GGA-PBEsol run on (1 1 0) sodium sulfide surface [No. 225], slab thickness = 15.8 Å (remark: doubtful: it includes the strain energy of another functional's geometry) finished: γ_surf = 0.42 J/m^2
GGA-PBE run on ordered BaSe0.75S0.25 [No. 221] finished: static relative permittivity = 15.8